cyclo[C(CH3)CH2CH2CH2CH2CH] adsorbed on Mo(110) by detailed balance with unit sticking on rev-vdW-DF2 (remark: this method missed its lab check on binding energies) -> lg(k$_{des}$/s⁻¹) at T = 200 °C 1.7, lg(k$_{des}$/s⁻¹) at T = 300 °C 4.6, lg(k$_{des}$/s⁻¹) at T = 400 °C 6.7